LDA gives Ag2Au2SnSb in P4mm a ΔE_f of -0.07 eV atom⁻¹.